We ran PBEsol on SnTi<sub>2</sub>Pb<sub>3</sub>O<sub>9</sub> in Pm and found that its volume is 12.9 Å³ per atom. When delta-VN is calculated with optB86b-vdW, the density of states within about 0.2 eV of the Fermi level is 0.839 states/eV per atom and the mean Fermi velocity is 4.429 10⁵ m/s.